Relaxed structures from a DFT study of a Ga vacancy near the interface of pseudomorphic Al0.25Ga0.75N on GaN(0001)

They can include metastable forms and reference structures, such as a clean host or a free molecule. Learned potentials proposed many of the starting structures, and made any amorphous part.

A periodic cell (Al20Ga139N160, charge +3), relaxed in r2SCAN:
319
Lattice="12.7344 0 0 0 11.0283 0 0 0 25.7721" pbc="T T T"
N -0.001 1.841 0.717
N 3.182 1.839 0.673
N 6.365 1.841 0.717
N 9.55 1.84 0.672
N 1.589 4.596 0.718
N 4.775 4.596 0.717
N 7.956 4.597 0.714
N 11.144 4.596 0.717
N -0.001 7.354 0.672
N 3.182 7.356 0.717
N 6.367 7.353 0.669
N 9.549 7.355 0.713
N 1.592 10.11 0.717
N 4.772 10.109 0.717
N 7.96 10.109 0.715
N 11.14 10.109 0.716
Ga 1.597 0.923 1.343
Ga 4.769 0.923 1.341
Ga 7.964 0.923 1.339
Ga 11.138 0.923 1.341
Ga 3.183 3.671 1.342
Ga 9.55 3.672 1.339
Ga 1.586 6.437 1.343
Ga 4.781 6.438 1.341
Ga 7.954 6.438 1.34
Ga 11.147 6.439 1.34
Ga 0 9.186 1.342
Ga 6.367 9.185 1.34
Ga 0 3.677 1.353
Ga 6.368 3.678 1.351
Ga 3.183 9.192 1.354
Ga 9.551 9.191 1.351
N 1.593 0.921 3.297
N 4.771 0.921 3.295
N 7.959 0.921 3.293
N 11.141 0.921 3.295
N 0 3.677 3.303
N 3.182 3.675 3.296
N 6.365 3.678 3.301
N 9.55 3.676 3.293
N 1.589 6.435 3.297
N 4.776 6.436 3.295
N 7.956 6.436 3.295
N 11.144 6.436 3.295
N 0 9.189 3.296
N 3.182 9.191 3.303
N 6.365 9.189 3.295
N 9.55 9.191 3.301
Ga 3.18 1.84 3.937
Ga 6.363 1.838 3.929
Ga 9.548 1.839 3.932
Ga 12.732 1.839 3.934
Ga 1.59 4.598 3.935
Ga 4.77 4.598 3.93
Ga 7.957 4.597 3.93
Ga 11.14 4.598 3.93
Ga 3.18 7.353 3.934
Ga 6.364 7.354 3.936
Ga 9.548 7.353 3.932
Ga 12.732 7.354 3.937
Ga 1.588 10.111 3.935
Ga 4.772 10.111 3.933
Ga 7.955 10.111 3.93
Ga 11.141 10.111 3.932
N 0.002 1.838 5.887
N 3.184 1.839 5.889
N 6.366 1.836 5.882
N 9.553 1.836 5.883
N 1.594 4.596 5.889
N 4.773 4.597 5.883
N 7.96 4.595 5.885
N 11.147 4.596 5.883
N 0.004 7.353 5.889
N 3.184 7.353 5.888
N 6.367 7.353 5.889
N 9.553 7.352 5.886
N 1.593 10.109 5.89
N 4.775 10.109 5.887
N 7.959 10.11 5.884
N 11.146 10.109 5.886
Ga 1.594 0.918 6.525
Ga 4.777 0.918 6.521
Ga 7.961 0.92 6.516
Ga 11.147 0.918 6.52
Ga 0.004 3.675 6.523
Ga 3.186 3.676 6.525
Ga 6.365 3.674 6.512
Ga 9.558 3.674 6.511
Ga 1.596 6.433 6.527
Ga 4.776 6.432 6.52
Ga 7.962 6.433 6.517
Ga 11.148 6.432 6.518
Ga 0.003 9.19 6.525
Ga 3.186 9.189 6.526
Ga 6.369 9.193 6.519
Ga 9.554 9.193 6.517
N 1.594 0.918 8.48
N 4.774 0.917 8.476
N 7.96 0.923 8.471
N 11.148 0.917 8.475
N 0.004 3.675 8.481
N 3.185 3.676 8.48
N 6.36 3.673 8.466
N 9.562 3.672 8.462
N 1.595 6.433 8.485
N 4.774 6.433 8.477
N 7.961 6.433 8.475
N 11.15 6.433 8.474
N 0.002 9.189 8.482
N 3.185 9.188 8.485
N 6.368 9.195 8.475
N 9.553 9.196 8.475
Ga 0.001 1.836 9.112
Ga 3.184 1.838 9.11
Ga 6.364 1.836 9.102
Ga 9.555 1.837 9.099
Ga 1.594 4.595 9.114
Ga 4.774 4.597 9.108
Ga 7.961 4.579 9.074
Ga 11.145 4.596 9.104
Ga 0.003 7.352 9.111
Ga 3.185 7.35 9.117
Ga 6.364 7.356 9.092
Ga 9.559 7.356 9.089
Ga 1.592 10.11 9.114
Ga 4.775 10.112 9.109
Ga 7.959 10.117 9.101
Ga 11.146 10.111 9.109
N 7.965 4.561 11.02
N 0.002 1.833 11.072
N 3.186 1.838 11.068
N 6.363 1.835 11.059
N 9.559 1.836 11.053
N 1.597 4.595 11.075
N 4.775 4.603 11.074
N 11.146 4.599 11.069
N 3.19 7.347 11.086
N 0.005 7.351 11.076
N 6.369 7.358 11.056
N 9.562 7.356 11.053
N 1.592 10.108 11.074
N 4.779 10.11 11.073
N 7.96 10.123 11.064
N 11.147 10.109 11.072
Ga 7.968 6.394 11.591
Ga 1.596 0.919 11.702
Ga 4.777 0.921 11.703
Ga 7.963 0.939 11.689
Ga 11.142 0.92 11.702
Ga 0.004 3.672 11.689
Ga 3.186 3.672 11.702
Ga 6.37 3.672 11.677
Ga 9.555 3.669 11.685
Ga 1.594 6.429 11.705
Ga 4.787 6.436 11.696
Ga 11.147 6.434 11.684
Ga 0.002 9.191 11.704
Ga 3.185 9.193 11.694
Ga 6.376 9.201 11.679
Ga 9.548 9.2 11.672
N 7.942 6.368 13.518
N 7.99 0.981 13.649
N 9.565 3.642 13.644
N 0.003 3.673 13.645
N 6.36 3.679 13.624
N 9.528 9.195 13.648
N 1.624 0.932 13.667
N 4.75 0.928 13.67
N 11.107 0.928 13.67
N 3.189 3.642 13.673
N 1.565 6.451 13.681
N 4.85 6.471 13.715
N 11.152 6.459 13.694
N 3.188 9.189 13.651
N 6.392 9.162 13.672
N 12.731 9.154 13.674
Al 6.478 7.331 14.095
Ga 9.48 7.317 14.121
Ga -0.001 1.826 14.271
Al 3.186 1.829 14.26
Ga 6.36 1.857 14.283
Al 9.558 1.857 14.268
Ga 1.594 4.587 14.275
Ga 4.785 4.591 14.261
Ga 7.964 4.575 14.284
Ga 11.141 4.583 14.255
Ga 3.197 7.357 14.259
Al 12.73 7.358 14.251
Ga 1.592 10.108 14.28
Ga 4.782 10.105 14.274
Ga 11.135 10.103 14.274
Ga 7.959 10.185 14.268
N 7.332 7.726 15.894
N 8.583 7.767 15.953
N 0.001 1.84 16.234
N 3.178 1.812 16.16
N 6.321 1.915 16.239
N 9.581 1.877 16.164
N 7.925 4.449 16.184
N 1.558 4.569 16.245
N 4.792 4.576 16.231
N 11.188 4.554 16.225
N 3.189 7.391 16.235
N 12.723 7.36 16.161
N 1.618 10.068 16.243
N 4.767 10.057 16.239
N 11.069 10.051 16.238
N 7.969 10.316 16.235
Al 0.018 3.618 16.844
Ga 1.594 0.898 16.851
Ga 4.771 0.925 16.854
Ga 11.124 0.925 16.851
Ga 7.955 1.078 16.864
Ga 3.158 3.614 16.854
Al 6.374 3.71 16.859
Ga 9.526 3.708 16.862
Ga 1.585 6.423 16.854
Al 3.189 9.198 16.859
Ga 12.715 9.2 16.866
Ga 6.442 9.344 16.893
Al 9.434 9.375 16.882
Ga 11.439 6.244 16.967
Ga 4.496 6.256 16.983
N 6.357 3.68 18.744
N 12.727 3.679 18.73
N 3.178 9.194 18.74
N 9.533 9.199 18.726
N 1.62 0.94 18.802
N 4.737 0.938 18.804
N 11.102 0.936 18.802
N 7.985 0.966 18.817
N 3.181 3.641 18.803
N 9.552 3.642 18.809
N 1.551 6.457 18.799
N 4.791 6.457 18.817
N 11.174 6.458 18.807
N 6.367 9.164 18.801
N 12.726 9.158 18.808
N 7.916 6.443 18.948
Al 3.178 1.835 19.42
Al 9.549 1.847 19.425
Ga 12.728 1.84 19.421
Ga 6.358 1.854 19.43
Ga 1.579 4.587 19.425
Ga 7.95 4.603 19.403
Ga 11.134 4.563 19.447
Al 0.007 7.377 19.441
Al 6.373 7.36 19.404
Ga 9.512 7.361 19.393
Ga 1.591 10.117 19.425
Ga 4.758 10.116 19.428
Ga 7.958 10.137 19.44
Ga 11.13 10.112 19.424
Ga 4.787 4.562 19.452
Ga 3.156 7.388 19.453
N 3.179 1.842 21.301
N 9.551 1.841 21.306
N 6.349 7.363 21.298
N 12.732 7.355 21.307
N 6.358 1.878 21.378
N 12.73 1.88 21.368
N 1.554 4.579 21.369
N 4.801 4.58 21.383
N 7.923 4.568 21.381
N 11.173 4.581 21.378
N 3.175 7.393 21.381
N 9.556 7.399 21.361
N 1.619 10.093 21.371
N 4.736 10.094 21.371
N 7.987 10.098 21.375
N 11.105 10.094 21.368
Ga 1.593 0.927 21.983
Ga 4.762 0.927 21.987
Ga 7.962 0.934 21.986
Ga 11.133 0.927 21.984
Ga 3.175 3.667 21.989
Al 6.365 3.676 21.989
Ga 9.543 3.669 21.989
Al 12.732 3.676 21.986
Ga 1.577 6.435 21.993
Ga 4.776 6.441 21.99
Ga 7.947 6.438 21.957
Ga 11.143 6.443 21.985
Al 3.178 9.198 21.989
Ga 6.361 9.19 21.985
Al 9.548 9.196 21.981
Ga 12.729 9.19 21.987
N 1.622 0.942 23.933
N 4.736 0.941 23.935
N 7.99 0.943 23.935
N 11.105 0.941 23.934
N 3.178 3.639 23.936
N 9.548 3.639 23.938
N 6.362 3.679 23.875
N 12.731 3.678 23.872
N 1.553 6.455 23.937
N 4.805 6.456 23.936
N 7.92 6.458 23.92
N 11.173 6.457 23.933
N 3.179 9.193 23.873
N 6.363 9.154 23.933
N 9.547 9.193 23.868
N 12.73 9.153 23.934
Al 3.179 1.84 24.549
Ga 6.363 1.844 24.54
Al 9.548 1.84 24.547
Ga 12.731 1.844 24.539
Ga 1.583 4.594 24.542
Ga 4.774 4.595 24.54
Ga 7.952 4.6 24.534
Ga 11.144 4.596 24.539
Ga 3.178 7.361 24.541
Al 6.366 7.355 24.543
Ga 9.543 7.359 24.534
Al 12.73 7.356 24.548
Ga 1.591 10.111 24.54
Ga 4.767 10.111 24.54
Ga 7.96 10.11 24.537
Ga 11.135 10.11 24.538

A periodic cell (Al20Ga139N160, charge +3), relaxed in r2SCAN:
319
Lattice="12.7344 0 0 0 11.0283 0 0 0 25.7721" pbc="T T T"
N 3.176 1.833 0.673
N 6.361 1.837 0.714
N 9.543 1.837 0.668
N 12.726 1.836 0.718
N 1.582 4.59 0.718
N 4.771 4.59 0.711
N 7.95 4.593 0.711
N 11.134 4.593 0.709
N 3.177 7.349 0.713
N 6.362 7.347 0.665
N 9.542 7.35 0.711
N 12.723 7.347 0.666
N 1.585 10.103 0.718
N 4.77 10.102 0.714
N 7.955 10.102 0.707
N 11.13 10.103 0.711
Ga 1.59 0.918 1.347
Ga 4.764 0.917 1.345
Ga 7.957 0.917 1.341
Ga 11.129 0.917 1.344
Ga 3.177 3.666 1.345
Ga 9.543 3.668 1.345
Ga 1.578 6.433 1.344
Ga 4.775 6.432 1.344
Ga 7.946 6.433 1.347
Ga 11.139 6.433 1.346
Ga 6.362 9.179 1.344
Ga 12.725 9.179 1.344
Ga 6.36 3.673 1.356
Ga 12.725 3.673 1.356
Ga 3.178 9.186 1.356
Ga 9.543 9.186 1.357
N 1.591 0.919 3.301
N 4.772 0.918 3.299
N 7.958 0.917 3.297
N 11.137 0.918 3.299
N 3.182 3.673 3.298
N 6.365 3.675 3.306
N 9.547 3.673 3.299
N 12.73 3.676 3.306
N 1.587 6.434 3.299
N 4.776 6.433 3.298
N 7.955 6.433 3.301
N 11.14 6.433 3.3
N 3.182 9.189 3.305
N 6.366 9.186 3.299
N 9.547 9.188 3.307
N 12.73 9.186 3.3
Ga 3.183 1.837 3.937
Ga 6.365 1.835 3.933
Ga 9.547 1.836 3.935
Ga 12.732 1.836 3.932
Ga 1.591 4.594 3.932
Ga 4.772 4.594 3.933
Ga 7.957 4.595 3.935
Ga 11.139 4.595 3.935
Ga 3.182 7.35 3.932
Ga 6.365 7.351 3.938
Ga 9.549 7.35 3.937
Ga 12.732 7.351 3.938
Ga 1.59 10.108 3.932
Ga 4.774 10.109 3.933
Ga 7.956 10.109 3.935
Ga 11.14 10.108 3.934
N 0.002 1.839 5.893
N 3.188 1.839 5.896
N 6.369 1.839 5.894
N 9.551 1.839 5.895
N 1.596 4.596 5.893
N 4.777 4.596 5.892
N 7.96 4.598 5.898
N 11.144 4.598 5.897
N 0.002 7.353 5.899
N 3.188 7.354 5.893
N 6.37 7.353 5.899
N 9.553 7.354 5.902
N 1.596 10.11 5.893
N 4.778 10.111 5.894
N 7.962 10.112 5.898
N 11.144 10.111 5.897
Ga 1.596 0.92 6.518
Ga 4.779 0.919 6.523
Ga 7.96 0.923 6.523
Ga 11.145 0.923 6.518
Ga 0.005 3.677 6.517
Ga 3.188 3.677 6.522
Ga 6.366 3.676 6.519
Ga 9.553 3.677 6.516
Ga 1.599 6.434 6.518
Ga 4.777 6.432 6.519
Ga 7.962 6.435 6.523
Ga 11.146 6.434 6.523
Ga 0.005 9.194 6.516
Ga 3.188 9.191 6.521
Ga 6.368 9.193 6.519
Ga 9.553 9.194 6.524
N 1.6 0.923 8.483
N 4.784 0.92 8.49
N 7.963 0.926 8.492
N 11.148 0.928 8.485
N 0.009 3.68 8.486
N 3.193 3.68 8.489
N 6.369 3.679 8.488
N 9.556 3.678 8.483
N 1.605 6.437 8.485
N 4.782 6.434 8.486
N 7.967 6.438 8.5
N 11.151 6.437 8.499
N 0.009 9.197 8.484
N 3.195 9.192 8.491
N 6.373 9.195 8.486
N 9.556 9.197 8.504
Ga 0.011 1.84 9.103
Ga 3.192 1.841 9.106
Ga 6.369 1.844 9.114
Ga 9.556 1.843 9.107
Ga 1.603 4.599 9.105
Ga 4.781 4.6 9.116
Ga 7.963 4.59 9.095
Ga 11.149 4.589 9.097
Ga 0.02 7.36 9.092
Ga 3.197 7.354 9.112
Ga 6.365 7.36 9.096
Ga 9.56 7.357 9.103
Ga 1.604 10.115 9.104
Ga 4.785 10.114 9.115
Ga 7.954 10.119 9.105
Ga 11.159 10.122 9.097
N 0.013 1.84 11.074
N 3.198 1.84 11.072
N 6.372 1.85 11.09
N 9.556 1.853 11.082
N 1.607 4.602 11.076
N 4.786 4.606 11.094
N 7.965 4.593 11.071
N 11.147 4.587 11.078
N 0.031 7.364 11.066
N 3.207 7.353 11.087
N 6.37 7.361 11.069
N 9.568 7.361 11.123
N 1.607 10.115 11.074
N 4.798 10.112 11.091
N 7.952 10.123 11.089
N 11.166 10.131 11.075
Ga 7.937 6.421 11.631
Ga 11.2 6.42 11.631
Ga 9.564 9.244 11.634
Ga 1.608 0.923 11.695
Ga 4.783 0.923 11.707
Ga 7.962 0.939 11.703
Ga 11.152 0.944 11.698
Ga 0.021 3.675 11.68
Ga 3.194 3.674 11.7
Ga 6.374 3.685 11.708
Ga 9.548 3.686 11.707
Ga 1.619 6.436 11.698
Ga 4.792 6.439 11.721
Ga 0.022 9.203 11.691
Ga 3.199 9.196 11.692
Ga 6.373 9.182 11.722
N 0.009 3.685 13.642
N 7.958 6.461 13.649
N 1.633 0.939 13.666
N 4.764 0.933 13.683
N 7.996 0.951 13.679
N 11.108 0.965 13.678
N 3.192 3.638 13.672
N 6.395 3.709 13.687
N 9.531 3.682 13.708
N 1.588 6.459 13.675
N 4.857 6.459 13.716
N 11.213 6.451 13.667
N 6.395 9.118 13.726
N 0.013 9.169 13.669
N 3.205 9.194 13.651
N 9.569 9.225 13.657
Ga 9.584 7.363 13.831
Al 0.039 7.374 14.244
Ga 0.019 1.844 14.261
Al 3.195 1.833 14.267
Ga 6.371 1.858 14.279
Al 9.544 1.868 14.271
Ga 1.607 4.598 14.272
Ga 4.769 4.593 14.289
Ga 11.157 4.586 14.252
Ga 7.957 4.658 14.323
Al 6.434 7.315 14.318
Ga 3.217 7.36 14.275
Ga 1.617 10.117 14.274
Ga 4.795 10.103 14.287
Ga 7.955 10.133 14.263
Ga 11.178 10.143 14.256
N 0.024 7.38 16.149
N 3.192 1.811 16.165
N 0.018 1.873 16.225
N 6.365 1.931 16.241
N 9.518 1.926 16.177
N 1.552 4.582 16.237
N 4.755 4.56 16.244
N 11.17 4.573 16.222
N 3.242 7.385 16.239
N 1.645 10.079 16.236
N 7.983 10.128 16.226
N 11.137 10.136 16.224
N 6.582 7.121 16.321
N 4.807 10.04 16.25
N 7.821 4.861 16.384
Ga 11.147 1.017 16.849
Al 0.028 3.644 16.842
Ga 1.612 0.905 16.851
Ga 4.782 0.908 16.852
Ga 7.929 1.006 16.86
Ga 3.159 3.637 16.856
Al 6.289 3.718 16.885
Ga 9.518 3.768 16.882
Ga 11.473 6.272 16.938
Ga 1.664 6.429 16.852
Ga 4.786 6.374 16.886
N 7.825 6.358 16.897
Ga 6.429 9.138 16.883
Ga 0.027 9.213 16.862
Al 3.211 9.184 16.85
Al 9.558 9.595 16.948
N 7.82 6.394 18.476
N 6.315 3.652 18.746
N 12.707 3.673 18.722
N 3.172 9.18 18.732
N 9.535 9.186 18.71
N 1.607 0.93 18.798
N 4.727 0.921 18.797
N 7.975 0.931 18.798
N 11.088 0.936 18.79
N 3.151 3.622 18.802
N 9.524 3.644 18.8
N 1.531 6.448 18.791
N 4.756 6.426 18.811
N 11.156 6.448 18.774
N 6.36 9.137 18.802
N 12.723 9.153 18.797
Ga 9.492 7.332 19.297
Al 3.166 1.824 19.42
Ga 6.335 1.826 19.434
Al 9.531 1.832 19.42
Ga 12.728 1.838 19.426
Ga 1.566 4.583 19.426
Ga 4.733 4.57 19.443
Ga 7.9 4.557 19.37
Ga 11.129 4.557 19.442
Al 6.305 7.334 19.352
Al 0.001 7.37 19.432
Ga 3.153 7.358 19.433
Ga 1.598 10.106 19.426
Ga 4.748 10.097 19.422
Ga 7.924 10.111 19.443
Ga 11.155 10.112 19.44
N 6.366 7.328 21.232
N 3.17 1.826 21.297
N 9.534 1.834 21.291
N 7.903 4.583 21.312
N 12.713 7.346 21.293
N 9.508 7.369 21.255
N 6.354 1.865 21.369
N 12.717 1.869 21.364
N 1.539 4.569 21.364
N 4.784 4.564 21.373
N 11.157 4.571 21.362
N 3.165 7.382 21.369
N 1.61 10.082 21.366
N 4.732 10.076 21.362
N 7.977 10.083 21.361
N 11.093 10.082 21.361
Ga 1.585 0.915 21.99
Ga 4.753 0.911 21.991
Ga 7.952 0.919 21.992
Ga 11.118 0.921 21.99
Ga 3.162 3.654 21.993
Al 6.348 3.67 21.974
Ga 9.525 3.665 21.974
Al 12.721 3.668 21.989
Ga 1.568 6.426 21.992
Ga 4.77 6.427 21.973
Ga 7.932 6.428 21.966
Ga 11.12 6.435 21.961
Al 3.17 9.182 21.988
Ga 6.351 9.16 21.97
Al 9.532 9.17 21.955
Ga 12.724 9.178 21.992
N 9.539 9.172 23.838
N 1.613 0.933 23.931
N 4.73 0.931 23.931
N 7.983 0.929 23.928
N 11.094 0.931 23.928
N 3.17 3.629 23.933
N 9.533 3.632 23.915
N 6.36 3.671 23.855
N 12.719 3.67 23.867
N 1.543 6.447 23.93
N 4.803 6.449 23.916
N 7.914 6.447 23.905
N 11.156 6.452 23.904
N 6.357 9.136 23.912
N 12.722 9.145 23.928
N 3.172 9.185 23.868
Ga 6.357 1.838 24.542
Al 9.538 1.833 24.549
Ga 12.722 1.836 24.547
Ga 1.574 4.586 24.548
Ga 4.77 4.587 24.538
Ga 7.942 4.588 24.541
Ga 11.131 4.59 24.536
Al 6.357 7.344 24.546
Ga 9.536 7.35 24.541
Al 12.719 7.346 24.546
Ga 3.174 7.351 24.541
Ga 1.585 10.101 24.547
Ga 4.763 10.098 24.542
Ga 7.954 10.093 24.533
Ga 11.122 10.097 24.538
Al 3.172 1.831 24.555

A periodic cell (Al20Ga139N160, charge +4, net moment 1 μB), relaxed in r2SCAN:
319
Lattice="12.7344 0 0 0 11.0283 0 0 0 25.7721" pbc="T T T"
N 0 1.843 0.718
N 3.182 1.842 0.674
N 6.366 1.844 0.72
N 9.551 1.842 0.674
N 1.589 4.598 0.72
N 4.776 4.598 0.72
N 7.957 4.599 0.719
N 11.144 4.598 0.72
N -0.001 7.356 0.675
N 3.182 7.358 0.72
N 6.367 7.356 0.674
N 9.55 7.358 0.718
N 1.592 10.112 0.718
N 4.773 10.112 0.72
N 7.96 10.112 0.718
N 11.14 10.112 0.718
Ga 1.597 0.925 1.345
Ga 4.769 0.925 1.345
Ga 7.965 0.926 1.344
Ga 11.139 0.925 1.344
Ga 3.183 3.673 1.346
Ga 9.551 3.674 1.344
Ga 1.587 6.439 1.346
Ga 4.781 6.441 1.346
Ga 7.954 6.44 1.346
Ga 11.149 6.441 1.345
Ga 0.001 9.188 1.345
Ga 6.367 9.188 1.345
Ga 0.001 3.679 1.357
Ga 6.368 3.68 1.356
Ga 3.183 9.194 1.357
Ga 9.552 9.194 1.356
N 1.592 0.922 3.298
N 4.771 0.922 3.297
N 7.959 0.922 3.296
N 11.14 0.922 3.297
N 0 3.678 3.304
N 3.181 3.676 3.298
N 6.365 3.679 3.304
N 9.55 3.676 3.297
N 1.589 6.436 3.299
N 4.775 6.437 3.298
N 7.955 6.437 3.299
N 11.143 6.437 3.298
N -0.001 9.19 3.298
N 3.181 9.192 3.305
N 6.365 9.19 3.298
N 9.55 9.192 3.304
Ga 3.179 1.84 3.939
Ga 6.362 1.838 3.932
Ga 9.547 1.839 3.935
Ga 12.731 1.839 3.936
Ga 1.589 4.598 3.937
Ga 4.769 4.598 3.934
Ga 7.956 4.598 3.934
Ga 11.139 4.598 3.933
Ga 3.179 7.354 3.937
Ga 6.363 7.355 3.939
Ga 9.547 7.354 3.935
Ga 12.732 7.355 3.939
Ga 1.587 10.112 3.938
Ga 4.771 10.112 3.935
Ga 7.954 10.112 3.933
Ga 11.141 10.112 3.934
N 0.002 1.837 5.888
N 3.183 1.838 5.89
N 6.366 1.835 5.884
N 9.553 1.835 5.885
N 1.593 4.596 5.89
N 4.773 4.596 5.886
N 7.96 4.594 5.888
N 11.146 4.596 5.885
N 0.003 7.353 5.891
N 3.183 7.352 5.89
N 6.367 7.352 5.891
N 9.553 7.352 5.889
N 1.593 10.109 5.891
N 4.774 10.108 5.888
N 7.959 10.109 5.886
N 11.146 10.108 5.887
Ga 1.595 0.918 6.525
Ga 4.776 0.917 6.521
Ga 7.961 0.919 6.516
Ga 11.148 0.917 6.52
Ga 0.005 3.675 6.523
Ga 3.186 3.675 6.524
Ga 6.365 3.674 6.513
Ga 9.558 3.674 6.512
Ga 1.596 6.432 6.527
Ga 4.776 6.432 6.52
Ga 7.962 6.433 6.518
Ga 11.149 6.432 6.519
Ga 0.004 9.19 6.525
Ga 3.186 9.189 6.526
Ga 6.369 9.192 6.519
Ga 9.555 9.192 6.518
N 1.593 0.916 8.48
N 4.773 0.914 8.476
N 7.96 0.919 8.471
N 11.148 0.914 8.475
N 0.004 3.673 8.481
N 3.184 3.674 8.48
N 6.359 3.67 8.468
N 9.561 3.67 8.464
N 1.595 6.431 8.485
N 4.774 6.432 8.478
N 7.961 6.43 8.479
N 11.149 6.431 8.475
N 0.002 9.187 8.482
N 3.184 9.186 8.486
N 6.368 9.193 8.477
N 9.553 9.193 8.476
Ga 0.002 1.833 9.107
Ga 3.183 1.836 9.106
Ga 6.364 1.832 9.096
Ga 9.556 1.833 9.093
Ga 1.594 4.593 9.109
Ga 4.772 4.595 9.102
Ga 7.961 4.576 9.071
Ga 11.146 4.593 9.098
Ga 3.184 7.349 9.113
Ga 0.004 7.351 9.107
Ga 6.362 7.354 9.088
Ga 9.559 7.354 9.085
Ga 1.591 10.108 9.11
Ga 4.775 10.109 9.106
Ga 7.959 10.113 9.097
Ga 11.147 10.109 9.106
N 9.56 1.829 11.05
N 7.964 4.557 11.024
N 0.001 1.83 11.07
N 3.186 1.835 11.067
N 6.362 1.828 11.056
N 1.597 4.593 11.074
N 4.772 4.6 11.072
N 11.148 4.596 11.066
N 0.005 7.349 11.075
N 3.189 7.345 11.085
N 6.368 7.354 11.058
N 9.562 7.353 11.055
N 1.592 10.106 11.073
N 4.779 10.105 11.074
N 7.96 10.117 11.065
N 11.146 10.105 11.073
Ga 7.967 6.394 11.578
Ga 1.595 0.916 11.695
Ga 4.774 0.916 11.695
Ga 7.962 0.933 11.679
Ga 11.144 0.915 11.694
Ga 0.006 3.668 11.68
Ga 3.184 3.668 11.694
Ga 6.363 3.664 11.658
Ga 9.561 3.661 11.665
Ga 1.594 6.426 11.697
Ga 4.784 6.433 11.687
Ga 11.149 6.43 11.675
Ga 0.003 9.189 11.697
Ga 3.184 9.19 11.687
Ga 6.375 9.197 11.673
Ga 9.548 9.196 11.666
N 7.942 6.367 13.521
N 7.99 0.973 13.646
N 9.569 3.634 13.636
N 0.003 3.67 13.642
N 6.355 3.669 13.616
N 3.187 9.187 13.649
N 1.624 0.93 13.664
N 4.747 0.924 13.667
N 11.108 0.923 13.667
N 3.189 3.64 13.67
N 1.565 6.449 13.677
N 4.848 6.466 13.714
N 11.154 6.456 13.692
N 6.392 9.156 13.677
N 9.528 9.188 13.652
N 12.731 9.152 13.671
Al 6.471 7.328 14.089
Ga 9.487 7.315 14.111
Ga 4.78 4.59 14.248
Ga 7.965 4.562 14.195
Ga 11.146 4.582 14.24
Ga 3.193 7.356 14.249
Al 12.732 7.358 14.242
Ga 0.001 1.823 14.263
Al 3.184 1.828 14.253
Ga 6.357 1.844 14.264
Al 9.559 1.845 14.251
Ga 1.594 4.587 14.265
Ga 1.591 10.108 14.273
Ga 4.779 10.101 14.267
Ga 11.138 10.099 14.267
Ga 7.958 10.178 14.261
N 7.327 7.702 15.911
N 8.582 7.741 15.969
N 7.928 4.36 16.138
N 3.179 1.816 16.156
N 12.733 1.843 16.229
N 6.33 1.914 16.229
N 9.571 1.877 16.155
N 1.558 4.573 16.239
N 4.792 4.583 16.227
N 11.189 4.56 16.22
N 3.185 7.396 16.229
N 12.725 7.365 16.155
N 1.617 10.072 16.239
N 4.766 10.06 16.235
N 11.068 10.053 16.235
N 7.969 10.304 16.232
Ga 1.593 0.9 16.847
Ga 4.764 0.922 16.848
Ga 11.13 0.921 16.845
Al 0.025 3.62 16.84
Ga 1.584 6.427 16.848
Ga 7.954 1.063 16.864
Ga 3.148 3.615 16.851
Al 6.318 3.676 16.869
Ga 9.584 3.675 16.871
Al 3.186 9.203 16.855
Ga 12.717 9.205 16.862
Ga 6.436 9.346 16.888
Al 9.438 9.373 16.877
Ga 4.482 6.264 16.977
Ga 11.45 6.252 16.961
N 6.356 3.688 18.74
N 12.726 3.684 18.725
N 3.178 9.199 18.736
N 9.532 9.204 18.724
N 1.62 0.946 18.797
N 4.738 0.945 18.797
N 11.102 0.942 18.794
N 7.986 0.97 18.814
N 3.182 3.647 18.798
N 9.554 3.647 18.805
N 1.551 6.46 18.794
N 4.793 6.461 18.81
N 11.173 6.461 18.801
N 6.366 9.172 18.798
N 12.726 9.162 18.804
N 7.92 6.455 19.031
Al 3.176 1.84 19.42
Ga 6.355 1.848 19.436
Al 9.553 1.842 19.429
Ga 12.731 1.844 19.421
Ga 1.579 4.592 19.427
Ga 7.95 4.554 19.433
Al 0.014 7.383 19.441
Al 6.326 7.396 19.43
Ga 9.563 7.397 19.424
Ga 1.591 10.123 19.426
Ga 4.751 10.126 19.43
Ga 7.957 10.142 19.446
Ga 11.138 10.122 19.426
Ga 4.778 4.569 19.46
Ga 11.144 4.568 19.455
Ga 3.148 7.396 19.454
N 3.18 1.845 21.298
N 9.551 1.848 21.304
N 6.354 7.365 21.302
N 12.731 7.359 21.304
N 6.359 1.885 21.376
N 12.73 1.883 21.365
N 1.555 4.583 21.367
N 4.802 4.585 21.383
N 7.923 4.578 21.379
N 11.173 4.586 21.379
N 3.177 7.397 21.378
N 9.555 7.402 21.365
N 1.62 10.097 21.369
N 4.738 10.098 21.369
N 7.987 10.103 21.375
N 11.104 10.098 21.366
Ga 1.594 0.93 21.987
Ga 4.761 0.932 21.993
Ga 7.963 0.939 21.994
Ga 11.134 0.931 21.99
Al 0.001 3.678 21.991
Ga 3.173 3.669 21.995
Al 6.36 3.679 21.999
Ga 9.55 3.671 22
Ga 1.578 6.438 21.998
Ga 4.772 6.443 22.001
Ga 7.948 6.445 21.985
Ga 11.15 6.445 21.997
Al 3.177 9.203 21.993
Ga 6.361 9.2 21.996
Al 9.549 9.206 21.991
Ga 12.73 9.194 21.991
N 1.623 0.945 23.932
N 4.737 0.945 23.936
N 7.99 0.946 23.936
N 11.105 0.944 23.934
N 3.179 3.642 23.936
N 9.548 3.643 23.939
N 6.364 3.683 23.877
N 12.732 3.682 23.872
N 1.553 6.458 23.938
N 4.806 6.46 23.938
N 7.921 6.461 23.928
N 11.173 6.46 23.936
N 3.18 9.197 23.874
N 6.364 9.157 23.936
N 9.547 9.196 23.871
N 12.73 9.156 23.934
Ga 6.363 1.847 24.546
Ga 12.732 1.847 24.544
Ga 1.584 4.597 24.547
Ga 4.775 4.598 24.547
Ga 7.952 4.601 24.546
Ga 11.146 4.598 24.546
Ga 3.179 7.365 24.547
Ga 9.547 7.364 24.545
Ga 1.592 10.114 24.544
Ga 4.766 10.114 24.546
Ga 7.96 10.114 24.545
Ga 11.136 10.113 24.544
Al 3.179 1.843 24.552
Al 9.549 1.843 24.553
Al 6.365 7.359 24.553
Al 12.732 7.36 24.554
